DFT results

## InF3(01-12), reaction In* + 3 F* + Sn(acac)2(g) → In vacancy + InF2(acac)(g) + SnF(acac)(g) at a top In atom (originally bonded to 6 F), 1.17 nm² cell
HSE06-D3(BJ)//r²SCAN+rVV10 results
remark: r2SCAN+rVV10 missed its lab check on which materials etch
total reaction energy per atom removed: 3.69 eV

## β-ZrF4 (-111) facet, reaction Zr* + 4 F* + 3 Al(CH3)3(g) → Zr vacancy + ZrF(CH3)3(g) + 3 AlF(CH3)2(g) at a top Zr atom (originally bonded to 6 F), 1.80 nm² slab cell
rev-vdW-DF2//r²SCAN+rVV10 results
remark: r2SCAN+rVV10 missed its lab check on which materials etch
total reaction energy per atom removed: 3.01 eV

## bulk Fe2O3 [R-3c], etch reaction 1/2 Fe2O3(s) + 3 Hacac(g) → Fe(acac)3(g) + 1.5 H2O(g)
HSE06-D3(BJ)//r²SCAN+rVV10 results
remark: only r2SCAN+rVV10 has a lab check's verdict; another spin state is close in energy
total reaction energy per atom removed: 0.04 eV

## Cl-terminated m-HfO2(-111) (9.2 Cl nm⁻²), reaction Hf* + 4 Cl* + 2 Hacac(g) → Hf vacancy + HfCl2(acac)2(g) + 2 HCl(g) at a top Hf atom (originally bonded to 4 O and 3 Cl), 1.31 nm² slab cell
RPBE//r²SCAN+rVV10 results
remark: r2SCAN+rVV10 missed its lab check on which materials etch; includes the strain of a crowded layer; may include a rearrangement of the surface
total reaction energy per atom removed: -2.67 eV

## MgF2 (110) surface, reaction Mg* + 2 F* + 2 HBr(g) → Mg vacancy + MgBr2(g) + 2 HF(g) at a top Mg atom (originally bonded to 5 F), 1.58 nm² slab cell
ωB97M-V//r²SCAN+rVV10 results
remark: r2SCAN+rVV10 missed its lab check on which materials etch
total reaction energy per atom removed: 5.35 eV

## five-coordinate site of ScF3(100), reaction Sc* + 3 F* + 2 Si(CH3)3(OCH3)(g) → Sc vacancy + ScF(OCH3)2(g) + 2 SiF(CH3)3(g) at a top Sc atom (originally bonded to 5 F), 1.62 nm² slab cell
RPBE//r²SCAN+rVV10 results
remark: r2SCAN+rVV10 missed its lab check on which materials etch; the vacancy's form may be peculiar to r2SCAN+rVV10
total reaction energy per atom removed: 4.50 eV

## bulk NiCl2 [R-3m], etch reaction NiCl2(s) + 2 CH3CN(g) → NiCl2(CH3CN)2(g)
HSE06-D3(BJ)//r²SCAN+rVV10 results
remark: only r2SCAN+rVV10 has a lab check's verdict; another spin state is close in energy
total reaction energy per atom removed: 0.92 eV

## F-terminated wurtzite ZnO(10-10) with 11.9 F/nm², reaction Zn* + 2 F* + 2 HI(g) → Zn vacancy + ZnI2(g) + 2 HF(g) at a top Zn atom (originally bonded to 4 F and 1 O), 1.34 nm² slab cell
ωB97M-V//r²SCAN+rVV10 results
remark: r2SCAN+rVV10 missed its lab check on which materials etch; the surface is metastable, as it has a lower form
total reaction energy per atom removed: 0.80 eV

## amorphous AlF3, reaction Al* + 3 F* + 3 SiI4(g) → Al vacancy + AlI3(g) + 3 SiFI3(g) at a top Al atom (originally bonded to 5 F), 1.39 nm² cell
r²SCAN+rVV10 results
remark: this method missed its lab check on which materials etch; one site of one small amorphous model
total reaction energy per atom removed: 3.63 eV

## surface-fluorinated monoclinic HfO2(-111) (F coverage: 18.3 atoms/nm²), reaction Hf* + 4 F* + 2 HBr(g) → Hf vacancy + HfF2Br2(g) + 2 HF(g) at a top Hf atom (originally bonded to already come out onto the surface, 6.3 Å from its site, and has 6 F), for a reconstructed variant of the surface, lateral cell area 1.31 nm²
r²SCAN+rVV10 results
remark: this method missed its lab check on which materials etch; the surface has many rebuilt forms, and lower ones may exist; the surface is metastable, as it has a lower form
total reaction energy per atom removed: 3.21 eV

## fluorinated α-Al2O3(0001), with 10.2 F per nm², reaction Al* + 3 F* + Ga(NMe2)3(g) → Al vacancy + AlF2(NMe2)(g) + GaF(NMe2)2(g) at a top Al atom (originally bonded to 3 F and 3 O), in a rebuilt form of the surface, 1.37 nm² cell
HSE06-D3(BJ)//r²SCAN+rVV10 results
remark: r2SCAN+rVV10 missed its lab check on which materials etch; the starting site has a lower form; the surface has many rebuilt forms, and lower ones may exist
total reaction energy per atom removed: 4.68 eV

## CuCl2(001), reaction Cu* + 2 Cl* + 2 Hacac(g) → Cu vacancy + Cu(acac)2(g) + 2 HCl(g) at a top Cu atom (originally bonded to 4 Cl), 1.67 nm² cell
RPBE//r²SCAN+rVV10 results
remark: r2SCAN+rVV10 missed its lab check on which materials etch; a lower magnetic state may exist; its electronic state is in doubt
total reaction energy per atom removed: 1.45 eV